Relaxed structures from a DFT study of these cases:
- H2 adsorbed on a full inhibitor layer of (dimethylamino)dimethyl(octyl)silane (bound by SiMe2(nOct)(NMe2) → SiC12H28N* + ½ H2; 1.1 per nm²) on bare TiN(100)
- the reaction C12H28NSi* + H2 → SiMe2(nOct)(NMe2) + H* at a full inhibitor layer of (dimethylamino)dimethyl(octyl)silane (bound by SiMe2(nOct)(NMe2) → SiC12H28N* + ½ H2; 1.1 per nm²) on bare TiN(100)

They can include metastable forms and reference structures, such as a clean host or a free molecule. Learned potentials proposed many of the starting structures, and made any amorphous part.

A slab (C24H56N82Si2Ti80), relaxed in r2SCAN+rVV10 with the first 80 atoms held:
244
Lattice="13.3585 0 0 0 13.3585 0 0 0 27.5" pbc="T T F"
N 0 0 6
N 6.679 0 6
Ti 4.676 0.668 6
Ti 11.355 0.668 6
N 2.672 1.336 6
N 9.351 1.336 6
Ti 0.668 2.004 6
Ti 7.347 2.004 6
N 5.343 2.672 6
N 12.023 2.672 6
Ti 3.34 3.34 6
Ti 10.019 3.34 6
N 1.336 4.008 6
N 8.015 4.008 6
Ti 6.011 4.676 6
Ti 12.691 4.676 6
N 4.008 5.343 6
N 10.687 5.343 6
Ti 2.004 6.011 6
Ti 8.683 6.011 6
N 0 6.679 6
N 6.679 6.679 6
Ti 4.676 7.347 6
Ti 11.355 7.347 6
N 2.672 8.015 6
N 9.351 8.015 6
Ti 0.668 8.683 6
Ti 7.347 8.683 6
N 5.343 9.351 6
N 12.023 9.351 6
Ti 3.34 10.019 6
Ti 10.019 10.019 6
N 1.336 10.687 6
N 8.015 10.687 6
Ti 6.011 11.355 6
Ti 12.691 11.355 6
N 4.008 12.023 6
N 10.687 12.023 6
Ti 2.004 12.691 6
Ti 8.683 12.691 6
Ti 0 0 8.112
Ti 6.679 0 8.112
N 4.676 0.668 8.112
N 11.355 0.668 8.112
Ti 2.672 1.336 8.112
Ti 9.351 1.336 8.112
N 0.668 2.004 8.112
N 7.347 2.004 8.112
Ti 5.343 2.672 8.112
Ti 12.023 2.672 8.112
N 3.34 3.34 8.112
N 10.019 3.34 8.112
Ti 1.336 4.008 8.112
Ti 8.015 4.008 8.112
N 6.011 4.676 8.112
N 12.691 4.676 8.112
Ti 4.008 5.343 8.112
Ti 10.687 5.343 8.112
N 2.004 6.011 8.112
N 8.683 6.011 8.112
Ti 0 6.679 8.112
Ti 6.679 6.679 8.112
N 4.676 7.347 8.112
N 11.355 7.347 8.112
Ti 2.672 8.015 8.112
Ti 9.351 8.015 8.112
N 0.668 8.683 8.112
N 7.347 8.683 8.112
Ti 5.343 9.351 8.112
Ti 12.023 9.351 8.112
N 3.34 10.019 8.112
N 10.019 10.019 8.112
Ti 1.336 10.687 8.112
Ti 8.015 10.687 8.112
N 6.011 11.355 8.112
N 12.691 11.355 8.112
Ti 4.008 12.023 8.112
Ti 10.687 12.023 8.112
N 2.004 12.691 8.112
N 8.683 12.691 8.112
N 6.681 0.004 10.234
Ti 4.677 0.677 10.242
Ti 11.358 0.668 10.223
N 2.675 1.339 10.243
N 9.348 1.329 10.24
Ti 0.671 2.001 10.224
Ti 7.349 2.04 10.215
N 12.017 2.674 10.242
Ti 3.359 3.342 10.241
Ti 9.998 3.348 10.227
N 1.339 4.006 10.239
N 8.013 4.011 10.249
Ti 6.021 4.653 10.221
Ti 12.686 4.675 10.226
N 4.014 5.347 10.235
N 10.686 5.342 10.245
Ti 2.005 6.01 10.223
Ti 8.676 5.984 10.228
N 0 6.678 10.238
N 6.682 6.682 10.232
Ti 11.356 7.347 10.221
Ti 4.678 7.357 10.24
N 2.674 8.017 10.241
N 9.348 8.011 10.238
Ti 0.671 8.681 10.224
Ti 7.349 8.72 10.215
N 12.017 9.352 10.24
Ti 3.359 10.022 10.239
Ti 9.999 10.029 10.231
N 1.338 10.687 10.238
Ti 6.022 11.332 10.221
Ti 12.684 11.354 10.226
N 4.014 12.026 10.235
N 10.683 12.024 10.249
Ti 2.003 12.691 10.224
Ti 8.674 12.662 10.229
N 0 13.357 10.237
N 5.346 2.669 10.254
N 5.345 9.349 10.251
N 8.013 10.688 10.254
Ti 13.355 -0.001 12.234
Ti 2.676 1.341 12.237
Ti 9.363 1.336 12.224
Ti 12.024 2.669 12.234
Ti 1.329 4.005 12.228
Ti 10.681 5.341 12.244
Ti 3.996 5.351 12.245
Ti 6.684 6.678 12.21
Ti 13.356 6.678 12.232
Ti 2.674 8.019 12.236
Ti 9.364 8.015 12.223
Ti 12.027 9.347 12.234
Ti 1.331 10.685 12.227
Ti 3.999 12.031 12.246
Ti 10.678 12.018 12.248
Ti 6.684 13.357 12.213
N 7.366 1.983 12.286
Ti 5.368 2.681 12.345
N 5.995 4.701 12.297
N 7.364 8.66 12.283
Ti 5.357 9.356 12.342
N 5.993 11.379 12.299
N 4.686 0.673 12.395
N 11.355 0.665 12.39
N 0.668 2.005 12.383
N 3.339 3.34 12.392
N 10.019 3.333 12.399
Ti 8.014 3.999 12.438
N 12.689 4.672 12.394
N 1.997 6.014 12.386
N 8.68 6.016 12.391
N 11.357 7.345 12.382
N 4.684 7.352 12.389
N 0.668 8.684 12.381
N 3.338 10.02 12.389
N 10.017 10.012 12.403
N 12.689 11.351 12.392
N 1.997 12.694 12.384
N 8.679 12.693 12.405
Ti 8.003 10.671 12.45
H 7.426 1.26 14.55
H 3.191 4.945 14.518
H 4.84 5.653 14.522
H 7.309 7.857 14.511
H 3.18 11.694 14.508
H 4.859 12.326 14.534
N 6.109 2.898 14.643
C 7.31 3.82 14.562
N 6.046 9.535 14.629
C 7.266 10.439 14.568
H 3.518 8.205 14.791
H 1.422 0.663 14.909
H 3.693 1.513 14.856
H 6.997 4.833 14.85
H 6.969 11.446 14.885
H 12.422 12.992 14.932
H 12.731 2.095 15.046
H 1.776 3.132 15.016
H 9.936 5.521 15.002
H 12.255 6.538 15.006
H 1.2 7.448 14.963
H 10.246 8.013 14.99
H 12.623 9.026 14.957
H 1.686 9.911 14.952
H 5.777 0.844 15.08
C 6.569 1.592 15.146
C 4.1 5.099 15.11
H 5.653 7.495 15.066
C 6.472 8.214 15.121
C 4.094 11.788 15.105
H 8.039 3.497 15.319
H 7.986 10.081 15.319
H 10.302 0.853 15.361
H 10.021 11.774 15.425
Si 4.819 3.487 15.724
C 3.398 8.814 15.7
Si 4.741 10.135 15.689
C 1.187 1.229 15.823
C 3.536 2.114 15.765
H 8.623 6.372 15.767
C 0.988 8.081 15.837
C 12.864 8.423 15.847
C 1.941 9.27 15.809
C 12.276 0.155 15.891
C 13.047 1.467 15.892
C 2.055 2.48 15.856
H 3.817 5.752 15.94
C 9.683 6.126 15.885
C 12.005 7.166 15.876
C 10.504 7.413 15.875
H 3.837 12.431 15.95
C 10.789 0.296 16.174
H 6.915 1.654 16.187
H 6.838 8.26 16.157
H 8.037 12.982 16.345
C 10.098 12.311 16.381
H 3.614 8.126 16.529
H 3.786 1.441 16.596
H 1.481 0.576 16.656
H 1.22 7.462 16.714
H 10.231 8.027 16.744
H 12.627 9.056 16.711
H 1.792 9.889 16.703
H 12.713 12.854 16.653
H 12.803 2.032 16.8
H 1.849 3.053 16.768
H 12.283 6.578 16.758
H 10.728 11.689 17.027
C 8.72 12.448 17.009
H 10.661 0.904 17.079
H 9.18 4.434 17.142
C 9.865 5.284 17.142
H 10.878 4.887 17.223
H 8.279 11.473 17.218
C 5.499 3.805 17.44
H 6.24 4.608 17.426
C 5.359 10.393 17.438
H 6.031 11.251 17.5
H 5.88 9.525 17.846
H 5.968 2.924 17.883
H 8.777 13.006 17.948
H 9.666 5.876 18.04
H 4.688 4.114 18.105
H 4.504 10.597 18.09

A slab (C24H58N82Si2Ti80), relaxed in r2SCAN+rVV10 with the first 80 atoms held:
246
Lattice="13.3585 0 0 0 13.3585 0 0 0 27.5" pbc="T T F"
N 0 0 6
N 6.679 0 6
Ti 4.676 0.668 6
Ti 11.355 0.668 6
N 2.672 1.336 6
N 9.351 1.336 6
Ti 0.668 2.004 6
Ti 7.347 2.004 6
N 5.343 2.672 6
N 12.023 2.672 6
Ti 3.34 3.34 6
Ti 10.019 3.34 6
N 1.336 4.008 6
N 8.015 4.008 6
Ti 6.011 4.676 6
Ti 12.691 4.676 6
N 4.008 5.343 6
N 10.687 5.343 6
Ti 2.004 6.011 6
Ti 8.683 6.011 6
N 0 6.679 6
N 6.679 6.679 6
Ti 4.676 7.347 6
Ti 11.355 7.347 6
N 2.672 8.015 6
N 9.351 8.015 6
Ti 0.668 8.683 6
Ti 7.347 8.683 6
N 5.343 9.351 6
N 12.023 9.351 6
Ti 3.34 10.019 6
Ti 10.019 10.019 6
N 1.336 10.687 6
N 8.015 10.687 6
Ti 6.011 11.355 6
Ti 12.691 11.355 6
N 4.008 12.023 6
N 10.687 12.023 6
Ti 2.004 12.691 6
Ti 8.683 12.691 6
Ti 0 0 8.112
Ti 6.679 0 8.112
N 4.676 0.668 8.112
N 11.355 0.668 8.112
Ti 2.672 1.336 8.112
Ti 9.351 1.336 8.112
N 0.668 2.004 8.112
N 7.347 2.004 8.112
Ti 5.343 2.672 8.112
Ti 12.023 2.672 8.112
N 3.34 3.34 8.112
N 10.019 3.34 8.112
Ti 1.336 4.008 8.112
Ti 8.015 4.008 8.112
N 6.011 4.676 8.112
N 12.691 4.676 8.112
Ti 4.008 5.343 8.112
Ti 10.687 5.343 8.112
N 2.004 6.011 8.112
N 8.683 6.011 8.112
Ti 0 6.679 8.112
Ti 6.679 6.679 8.112
N 4.676 7.347 8.112
N 11.355 7.347 8.112
Ti 2.672 8.015 8.112
Ti 9.351 8.015 8.112
N 0.668 8.683 8.112
N 7.347 8.683 8.112
Ti 5.343 9.351 8.112
Ti 12.023 9.351 8.112
N 3.34 10.019 8.112
N 10.019 10.019 8.112
Ti 1.336 10.687 8.112
Ti 8.015 10.687 8.112
N 6.011 11.355 8.112
N 12.691 11.355 8.112
Ti 4.008 12.023 8.112
Ti 10.687 12.023 8.112
N 2.004 12.691 8.112
N 8.683 12.691 8.112
N 6.682 0.003 10.233
N 13.357 -0.001 10.24
Ti 4.678 0.679 10.24
Ti 11.344 0.668 10.233
N 2.674 1.338 10.242
N 9.347 1.329 10.224
Ti 0.672 2.003 10.223
Ti 7.359 2.033 10.222
N 12.017 2.672 10.244
Ti 3.356 3.343 10.238
Ti 9.995 3.337 10.242
N 1.338 4.007 10.239
Ti 6.02 4.653 10.221
Ti 12.684 4.676 10.226
N 4.013 5.347 10.234
N 10.683 5.341 10.246
Ti 2.005 6.011 10.224
Ti 8.676 5.982 10.227
N 0 6.678 10.237
N 6.681 6.681 10.233
Ti 11.357 7.348 10.218
Ti 4.678 7.359 10.239
N 2.675 8.018 10.242
N 9.348 8.01 10.238
Ti 0.672 8.681 10.224
Ti 7.348 8.717 10.213
N 12.018 9.352 10.238
Ti 3.361 10.021 10.24
Ti 9.998 10.031 10.23
N 1.339 10.686 10.238
Ti 6.023 11.333 10.222
Ti 12.683 11.355 10.226
N 4.015 12.026 10.235
N 10.685 12.023 10.245
Ti 2.007 12.69 10.221
Ti 8.682 12.673 10.244
N 5.347 2.669 10.252
N 8.012 4.008 10.253
N 5.347 9.349 10.253
N 8.014 10.691 10.251
Ti 0 0.001 12.231
Ti 6.679 -0.001 12.212
Ti 2.675 1.34 12.237
Ti 12.031 2.673 12.235
Ti 1.332 4.006 12.229
Ti 10.675 5.34 12.246
Ti 3.998 5.352 12.244
Ti 6.683 6.679 12.21
Ti 13.356 6.678 12.232
Ti 2.676 8.021 12.236
Ti 9.363 8.016 12.22
Ti 12.027 9.345 12.229
Ti 1.331 10.685 12.226
Ti 3.996 12.029 12.244
Ti 9.371 1.339 12.252
N 7.357 1.981 12.284
Ti 5.352 2.681 12.343
N 5.993 4.7 12.301
N 7.365 8.662 12.286
Ti 5.366 9.359 12.344
N 5.994 11.378 12.3
Ti 10.685 12.009 12.255
N 4.682 0.673 12.39
N 11.366 0.665 12.385
N 0.668 2.007 12.388
N 3.337 3.343 12.391
N 10.022 3.344 12.399
Ti 7.994 3.995 12.441
N 12.69 4.673 12.394
N 1.997 6.016 12.386
N 8.676 6.015 12.394
N 11.357 7.344 12.379
N 4.685 7.353 12.391
N 0.669 8.683 12.383
N 3.339 10.021 12.392
N 10.02 10.008 12.395
Ti 8.009 10.675 12.445
N 12.694 11.349 12.384
N 1.997 12.694 12.386
N 8.676 12.684 12.395
H 9.493 1.062 14.408
H 9.278 1.789 14.367
H 7.167 1.099 14.478
H 3.207 5.057 14.509
H 4.888 5.683 14.526
H 7.385 7.909 14.53
H 3.191 11.649 14.527
H 4.855 12.32 14.524
N 6.027 2.867 14.63
C 7.265 3.751 14.568
C 7.297 10.482 14.577
N 6.091 9.563 14.653
H 3.43 1.628 14.825
H 3.617 8.201 14.845
H 10.363 12.247 14.773
H 6.978 4.765 14.879
H 10.21 5.271 14.917
H 10.399 7.792 14.943
H 6.988 11.497 14.867
H 11.779 0.707 15.046
H 0.963 1.073 15.046
H 12.445 6.371 14.994
H 1.348 7.364 14.995
H 12.721 8.865 14.969
H 1.736 9.846 15.007
H 11.817 11.253 15.014
H 5.535 0.871 15.142
C 6.402 1.531 15.127
H 1.695 3.423 15.089
C 4.122 5.155 15.105
H 5.739 7.516 15.09
C 6.544 8.25 15.144
C 4.106 11.782 15.116
H 7.967 3.392 15.337
H 8.015 10.154 15.344
H 10.215 10.616 15.407
C 10.84 11.509 15.436
H 12.626 2.922 15.55
H 8.811 6.078 15.576
C 3.375 2.224 15.749
Si 4.754 3.504 15.703
Si 4.793 10.153 15.724
C 9.867 5.871 15.775
C 10.645 7.183 15.824
C 3.481 8.805 15.756
C 1.954 2.756 15.925
H 3.864 5.809 15.941
C 12.154 6.984 15.863
C 1.102 7.984 15.871
C 12.967 8.27 15.862
C 2.009 9.209 15.861
H 3.841 12.441 15.947
C 0.929 1.632 15.993
C 11.82 1.004 16.102
H 6.836 1.577 16.136
H 6.911 8.3 16.18
H 10.832 1.411 16.346
C 12.865 2.108 16.25
H 3.591 1.516 16.56
H 3.72 8.124 16.585
H 12.43 6.395 16.745
H 1.348 7.367 16.746
H 10.325 7.765 16.698
H 12.692 8.889 16.726
H 13.029 12.675 16.685
H 1.235 0.928 16.775
H 1.883 3.372 16.831
H 1.832 9.812 16.76
C 10.986 12.067 16.849
H 9.362 4.144 16.988
C 9.992 5.034 17.043
C 12.074 13.132 16.967
H 11.017 4.699 17.212
H 10.026 12.476 17.185
H 12.806 2.545 17.255
C 5.433 3.757 17.43
H 6.232 4.502 17.437
C 5.453 10.439 17.454
H 6.214 11.223 17.463
H 11.223 11.243 17.529
H 5.827 2.838 17.867
H 9.68 5.61 17.919
H 5.89 9.541 17.894
H 12.174 0.082 18.015
H 4.638 4.118 18.089
H 4.637 10.76 18.108

A slab (C24H58N82Si2Ti80), relaxed in r2SCAN+rVV10 with the first 80 atoms held:
246
Lattice="13.3585 0 0 0 13.3585 0 0 0 27.5" pbc="T T F"
N 0 0 6
N 6.679 0 6
Ti 4.676 0.668 6
Ti 11.355 0.668 6
N 2.672 1.336 6
N 9.351 1.336 6
Ti 0.668 2.004 6
Ti 7.347 2.004 6
N 5.343 2.672 6
N 12.023 2.672 6
Ti 3.34 3.34 6
Ti 10.019 3.34 6
N 1.336 4.008 6
N 8.015 4.008 6
Ti 6.011 4.676 6
Ti 12.691 4.676 6
N 4.008 5.343 6
N 10.687 5.343 6
Ti 2.004 6.011 6
Ti 8.683 6.011 6
N 0 6.679 6
N 6.679 6.679 6
Ti 4.676 7.347 6
Ti 11.355 7.347 6
N 2.672 8.015 6
N 9.351 8.015 6
Ti 0.668 8.683 6
Ti 7.347 8.683 6
N 5.343 9.351 6
N 12.023 9.351 6
Ti 3.34 10.019 6
Ti 10.019 10.019 6
N 1.336 10.687 6
N 8.015 10.687 6
Ti 6.011 11.355 6
Ti 12.691 11.355 6
N 4.008 12.023 6
N 10.687 12.023 6
Ti 2.004 12.691 6
Ti 8.683 12.691 6
Ti 0 0 8.112
Ti 6.679 0 8.112
N 4.676 0.668 8.112
N 11.355 0.668 8.112
Ti 2.672 1.336 8.112
Ti 9.351 1.336 8.112
N 0.668 2.004 8.112
N 7.347 2.004 8.112
Ti 5.343 2.672 8.112
Ti 12.023 2.672 8.112
N 3.34 3.34 8.112
N 10.019 3.34 8.112
Ti 1.336 4.008 8.112
Ti 8.015 4.008 8.112
N 6.011 4.676 8.112
N 12.691 4.676 8.112
Ti 4.008 5.343 8.112
Ti 10.687 5.343 8.112
N 2.004 6.011 8.112
N 8.683 6.011 8.112
Ti 0 6.679 8.112
Ti 6.679 6.679 8.112
N 4.676 7.347 8.112
N 11.355 7.347 8.112
Ti 2.672 8.015 8.112
Ti 9.351 8.015 8.112
N 0.668 8.683 8.112
N 7.347 8.683 8.112
Ti 5.343 9.351 8.112
Ti 12.023 9.351 8.112
N 3.34 10.019 8.112
N 10.019 10.019 8.112
Ti 1.336 10.687 8.112
Ti 8.015 10.687 8.112
N 6.011 11.355 8.112
N 12.691 11.355 8.112
Ti 4.008 12.023 8.112
Ti 10.687 12.023 8.112
N 2.004 12.691 8.112
N 8.683 12.691 8.112
N 6.681 0.002 10.233
N 13.356 -0.001 10.239
Ti 4.677 0.68 10.24
Ti 11.344 0.668 10.231
N 2.674 1.339 10.243
N 9.346 1.329 10.221
Ti 0.671 2.003 10.225
Ti 7.358 2.033 10.221
N 12.017 2.672 10.244
Ti 3.356 3.344 10.239
Ti 9.995 3.336 10.243
N 1.338 4.007 10.24
Ti 6.02 4.653 10.222
Ti 12.684 4.676 10.226
N 4.014 5.348 10.234
N 10.683 5.34 10.247
Ti 2.005 6.01 10.226
Ti 8.676 5.982 10.227
N 0 6.678 10.238
N 6.681 6.681 10.232
Ti 11.357 7.348 10.218
Ti 4.678 7.359 10.239
N 2.675 8.018 10.243
N 9.348 8.01 10.238
Ti 0.672 8.681 10.224
Ti 7.348 8.716 10.214
N 12.017 9.352 10.239
Ti 3.361 10.021 10.24
Ti 9.999 10.031 10.23
N 1.339 10.686 10.238
Ti 6.022 11.333 10.221
Ti 12.683 11.354 10.226
N 4.014 12.026 10.235
N 10.685 12.023 10.244
Ti 2.007 12.69 10.221
Ti 8.682 12.673 10.244
N 5.347 2.67 10.252
N 8.012 4.007 10.253
N 5.347 9.349 10.254
N 8.013 10.691 10.25
Ti 0.002 -0.001 12.229
Ti 6.677 -0.001 12.211
Ti 2.675 1.341 12.238
Ti 9.367 1.336 12.248
Ti 12.03 2.673 12.235
Ti 1.333 4.006 12.231
Ti 10.675 5.339 12.246
Ti 4 5.353 12.245
Ti 6.685 6.68 12.209
Ti 13.356 6.678 12.232
Ti 2.676 8.021 12.237
Ti 9.363 8.016 12.221
Ti 12.028 9.346 12.23
Ti 1.33 10.685 12.226
Ti 3.994 12.029 12.244
N 7.356 1.98 12.284
Ti 5.351 2.682 12.344
N 5.995 4.701 12.303
N 7.365 8.663 12.287
Ti 5.367 9.36 12.344
N 5.994 11.378 12.301
Ti 10.685 12.009 12.256
N 4.68 0.673 12.39
N 11.365 0.666 12.378
N 0.668 2.007 12.391
N 3.337 3.344 12.393
N 10.022 3.341 12.403
Ti 7.995 3.994 12.441
N 12.689 4.673 12.395
N 1.997 6.016 12.388
N 8.677 6.014 12.394
N 11.357 7.343 12.379
N 4.686 7.355 12.39
N 0.669 8.684 12.384
N 3.339 10.021 12.392
N 10.019 10.008 12.398
Ti 8.01 10.677 12.443
N 12.694 11.35 12.384
N 1.997 12.694 12.386
N 8.674 12.682 12.392
H 9.381 0.957 14.36
H 9.286 1.71 14.362
H 7.13 1.075 14.481
H 3.259 5.103 14.493
H 4.949 5.704 14.517
H 7.389 7.921 14.534
H 3.193 11.65 14.522
H 4.853 12.331 14.523
N 6.032 2.87 14.633
C 7.283 3.735 14.567
C 7.307 10.494 14.579
H 11.048 12.627 14.564
N 6.099 9.577 14.658
H 3.364 1.702 14.861
H 7.019 4.748 14.905
H 10.403 7.848 14.939
H 3.629 8.21 14.852
H 7 11.51 14.869
H 11.729 1.232 15.026
H 10.172 5.319 14.96
H 12.424 6.406 14.985
H 1.346 7.378 14.988
H 12.73 8.9 14.991
H 1.748 9.853 15.013
H 0.843 1.325 15.135
C 6.378 1.529 15.133
H 1.761 3.607 15.122
C 4.173 5.193 15.093
H 5.745 7.531 15.101
H 10.093 11.235 15.137
C 4.105 11.791 15.114
H 5.496 0.89 15.155
C 6.551 8.264 15.151
H 7.994 3.349 15.315
H 8.025 10.165 15.346
C 10.896 11.927 15.399
H 11.823 11.355 15.497
H 12.737 3.39 15.589
H 8.784 6.175 15.577
Si 4.778 3.537 15.708
Si 4.799 10.166 15.728
C 3.357 2.305 15.781
C 9.831 5.948 15.797
C 10.639 7.243 15.826
C 3.491 8.812 15.763
H 3.915 5.855 15.923
C 12.144 7.013 15.861
C 1.109 7.991 15.871
C 12.976 8.289 15.873
C 2.019 9.214 15.866
H 3.832 12.45 15.942
C 1.978 2.937 15.967
H 6.821 1.568 16.14
C 11.69 1.579 16.067
C 0.86 1.912 16.065
H 10.744 2.122 16.173
H 6.922 8.317 16.185
C 12.849 2.545 16.284
H 3.543 1.595 16.598
H 3.732 8.132 16.591
H 9.622 13.214 16.579
H 12.412 6.411 16.737
H 1.355 7.365 16.739
H 10.335 7.842 16.695
H 12.712 8.896 16.747
C 10.591 12.709 16.673
H 1.84 9.816 16.766
H 1.089 1.208 16.873
H 1.968 3.577 16.86
C 11.675 0.378 17.01
H 9.26 4.27 17.047
H 12.647 13.23 16.986
C 9.914 5.143 17.089
H 12.8 2.973 17.294
H 10.927 4.788 17.283
C 5.47 3.806 17.428
H 6.28 4.539 17.418
C 5.459 10.464 17.455
H 6.222 11.247 17.456
H 10.486 12.003 17.502
H 5.853 2.888 17.88
H 9.604 5.751 17.944
H 5.896 9.569 17.902
H 11.539 0.738 18.036
H 4.683 4.191 18.083
H 4.645 10.794 18.108

A slab (C24H56N82Si2Ti80), relaxed in r2SCAN+rVV10 with the first 80 atoms held:
244
Lattice="13.3585 0 0 0 13.3585 0 0 0 27.5" pbc="T T F"
N 0 0 6
N 6.679 0 6
Ti 4.676 0.668 6
Ti 11.355 0.668 6
N 2.672 1.336 6
N 9.351 1.336 6
Ti 0.668 2.004 6
Ti 7.347 2.004 6
N 5.343 2.672 6
N 12.023 2.672 6
Ti 3.34 3.34 6
Ti 10.019 3.34 6
N 1.336 4.008 6
N 8.015 4.008 6
Ti 6.011 4.676 6
Ti 12.691 4.676 6
N 4.008 5.343 6
N 10.687 5.343 6
Ti 2.004 6.011 6
Ti 8.683 6.011 6
N 0 6.679 6
N 6.679 6.679 6
Ti 4.676 7.347 6
Ti 11.355 7.347 6
N 2.672 8.015 6
N 9.351 8.015 6
Ti 0.668 8.683 6
Ti 7.347 8.683 6
N 5.343 9.351 6
N 12.023 9.351 6
Ti 3.34 10.019 6
Ti 10.019 10.019 6
N 1.336 10.687 6
N 8.015 10.687 6
Ti 6.011 11.355 6
Ti 12.691 11.355 6
N 4.008 12.023 6
N 10.687 12.023 6
Ti 2.004 12.691 6
Ti 8.683 12.691 6
Ti 0 0 8.112
Ti 6.679 0 8.112
N 4.676 0.668 8.112
N 11.355 0.668 8.112
Ti 2.672 1.336 8.112
Ti 9.351 1.336 8.112
N 0.668 2.004 8.112
N 7.347 2.004 8.112
Ti 5.343 2.672 8.112
Ti 12.023 2.672 8.112
N 3.34 3.34 8.112
N 10.019 3.34 8.112
Ti 1.336 4.008 8.112
Ti 8.015 4.008 8.112
N 6.011 4.676 8.112
N 12.691 4.676 8.112
Ti 4.008 5.343 8.112
Ti 10.687 5.343 8.112
N 2.004 6.011 8.112
N 8.683 6.011 8.112
Ti 0 6.679 8.112
Ti 6.679 6.679 8.112
N 4.676 7.347 8.112
N 11.355 7.347 8.112
Ti 2.672 8.015 8.112
Ti 9.351 8.015 8.112
N 0.668 8.683 8.112
N 7.347 8.683 8.112
Ti 5.343 9.351 8.112
Ti 12.023 9.351 8.112
N 3.34 10.019 8.112
N 10.019 10.019 8.112
Ti 1.336 10.687 8.112
Ti 8.015 10.687 8.112
N 6.011 11.355 8.112
N 12.691 11.355 8.112
Ti 4.008 12.023 8.112
Ti 10.687 12.023 8.112
N 2.004 12.691 8.112
N 8.683 12.691 8.112
N 6.68 0.004 10.233
Ti 4.676 0.677 10.241
Ti 11.357 0.668 10.223
N 2.675 1.339 10.243
N 9.349 1.33 10.239
Ti 0.672 2.002 10.224
Ti 7.35 2.041 10.214
N 12.017 2.673 10.242
Ti 3.359 3.343 10.241
Ti 9.998 3.35 10.229
N 1.339 4.006 10.239
Ti 6.021 4.652 10.222
Ti 12.685 4.675 10.227
N 4.013 5.347 10.236
N 10.685 5.343 10.246
Ti 2.004 6.01 10.225
Ti 8.676 5.983 10.229
N 0.001 6.678 10.239
N 6.681 6.681 10.234
Ti 11.357 7.346 10.222
Ti 4.678 7.357 10.241
N 2.675 8.017 10.243
N 9.348 8.011 10.239
Ti 0.672 8.682 10.225
Ti 7.348 8.719 10.215
N 12.017 9.352 10.241
Ti 3.358 10.023 10.241
Ti 9.999 10.03 10.229
N 1.338 10.686 10.238
Ti 6.021 11.332 10.221
Ti 12.684 11.353 10.226
N 4.013 12.026 10.237
N 10.684 12.023 10.245
Ti 2.004 12.69 10.224
Ti 8.675 12.661 10.227
N 0 13.356 10.238
N 5.346 2.669 10.254
N 8.013 4.01 10.252
N 5.346 9.349 10.253
N 8.013 10.689 10.251
Ti 6.683 -0.001 12.21
Ti 13.356 -0.001 12.233
Ti 2.676 1.34 12.237
Ti 9.363 1.336 12.222
Ti 12.025 2.669 12.234
Ti 1.33 4.006 12.229
Ti 3.997 5.35 12.246
Ti 10.679 5.34 12.246
Ti 6.683 6.678 12.212
Ti 13.356 6.679 12.233
Ti 2.676 8.019 12.238
Ti 9.364 8.017 12.223
Ti 12.025 9.347 12.234
Ti 1.329 10.684 12.228
Ti 3.997 12.028 12.248
Ti 10.679 12.02 12.247
N 7.365 1.982 12.284
Ti 5.364 2.678 12.344
N 5.994 4.699 12.301
N 7.365 8.661 12.286
Ti 5.363 9.358 12.344
N 5.994 11.378 12.299
N 4.685 0.673 12.392
N 11.356 0.666 12.385
N 0.668 2.005 12.383
N 3.339 3.34 12.393
N 10.019 3.333 12.401
Ti 8.01 3.995 12.442
N 12.69 4.671 12.394
N 1.998 6.014 12.388
N 8.678 6.015 12.393
N 11.356 7.345 12.384
N 4.684 7.351 12.393
N 0.668 8.684 12.384
N 3.338 10.019 12.392
N 10.018 10.012 12.401
Ti 8.007 10.675 12.442
N 12.689 11.351 12.393
N 1.996 12.693 12.386
N 8.678 12.694 12.392
H 7.382 1.21 14.519
H 3.204 4.972 14.538
H 4.868 5.639 14.544
H 7.366 7.895 14.533
H 3.191 11.656 14.5
H 4.856 12.329 14.507
N 6.092 2.869 14.645
C 7.299 3.786 14.568
N 6.082 9.558 14.642
C 7.293 10.471 14.566
H 3.614 1.519 14.837
H 3.601 8.208 14.848
H 6.994 4.797 14.872
H 9.984 5.486 14.909
H 6.991 11.483 14.87
H 10.012 12.135 14.893
H 1.313 0.721 14.962
H 12.706 2.265 15.006
H 1.753 3.186 15.014
H 12.344 6.483 14.96
H 1.298 7.421 14.965
H 12.691 8.966 15.003
H 1.739 9.884 14.997
H 12.363 13.14 14.953
H 5.735 0.821 15.078
H 10.333 1.244 15.064
C 6.542 1.553 15.133
C 4.118 5.095 15.129
H 5.714 7.514 15.084
H 10.316 7.952 15.071
C 6.523 8.243 15.14
C 4.103 11.789 15.094
H 8.03 3.448 15.317
H 8.021 10.129 15.316
Si 4.801 3.459 15.725
Si 4.787 10.162 15.711
C 3.482 2.115 15.753
H 8.721 6.255 15.828
C 3.467 8.82 15.754
C 9.81 12.655 15.841
H 8.742 12.896 15.809
C 12.122 0.364 15.857
C 10.618 0.59 15.901
C 1.089 1.325 15.855
C 12.958 1.636 15.874
C 2.015 2.535 15.86
C 9.788 6.009 15.857
C 12.106 7.069 15.862
C 10.602 7.3 15.909
C 1.074 8.03 15.854
C 12.944 8.341 15.873
C 2 9.241 15.85
H 3.832 12.449 15.921
H 3.854 5.743 15.968
H 6.91 1.6 16.168
H 6.885 8.297 16.178
H 3.715 1.423 16.575
H 3.698 8.144 16.588
H 1.334 0.686 16.713
H 12.411 6.447 16.71
H 1.321 7.397 16.716
H 1.825 9.845 16.749
H 12.427 13.097 16.703
H 10.359 1.138 16.816
H 12.709 2.23 16.762
H 1.843 3.131 16.766
H 10.347 7.852 16.823
H 12.695 8.939 16.759
H 9.365 4.214 16.996
H 11.07 4.649 16.976
C 10.058 5.057 17.015
H 9.391 10.854 16.973
H 11.094 11.297 16.96
C 10.08 11.7 16.998
C 5.454 10.48 17.432
H 6.248 11.231 17.41
C 5.477 3.735 17.451
H 6.249 4.508 17.451
H 5.906 2.831 17.889
H 5.852 9.584 17.912
H 9.94 5.566 17.976
H 9.956 12.206 17.96
H 4.672 4.068 18.113
H 4.652 10.866 18.069
